Simulation summary

A substitutional chlorine impurity at the tellurium site (site 5 of 5) in monoclinic Zn₇Se₂Te₅ [#8] (substitution level 1/15) was studied in PBEsol, where its substitution energy equals 0.67 eV. A neutral arsenic vacancy defect (site 5 of 7) in orthorhombic In₃GaAl₃As₇ [#44] (28 atoms per supercell) was studied in r²SCAN, where its calculated widest gap near the Fermi level equals 0.223 eV and its calculated gap between filled and empty levels equals 0.000 eV.